Computed values

Hf2PtGa2 [P4/mbm] was studied in DFT-r2SCAN, where its nearest-neighbour spacing d(Ga–Ga) equals 2.46 Å, its shortest Pt–Ga bond length equals 2.51 Å and its shortest Hf–Ga bond length equals 2.73 Å.
BaPt5 [P6/mmm] was studied in DFT-r2SCAN, where its ΔE_f equals -0.57 eV/atom.
Pb2Sb2Te5 [P-3m1] was studied in r2SCAN+rVV10 shifted to the HSE06 gap, where its n(0) equals 5.47, its high-frequency dielectric constant equals 29.9, its n at 589 nm equals 6.19, its Δn(λ → ∞) equals 0.183, its birefringence value (Δn) at λ = 589 nm equals 2.047 and its photon energy at which the direct absorption coefficient reaches 1 μm⁻¹ equals 0.92 eV.
Within r2SCAN+rVV10, LaYSb [I4/mmm] is found to have a σ_abs/V for a small spherical nanoparticle in water at λ = 400–700 nm of 19 μm²/μm³ and a σ_abs/V for a small spherical nanoparticle in water at λ = 700–1350 nm of 6.9 μm²/μm³.
Within DFT-r2SCAN, ordered FeSb1.5As0.5 [Pm] is found to have a local magnetic moment on As of -0.03 μ_B.
CaAg3Ga2 [P6/mmm] was studied in DFT-r2SCAN, where its resistivity × MFP, worst axis equals 17.0 ×10⁻¹⁶ Ω m².
Na3PaSn2Se6 [C2/m] was studied in r2SCAN+rVV10, where its ΔE_f equals -1.18 eV/atom.
Co3PdSb12 [R-3] was studied in DFT-r2SCAN, where its Pd quadrupolar coupling constant C_Q (absolute value) equals 31.7 MHz and its highest-frequency Pd NQR line equals 9.50 MHz.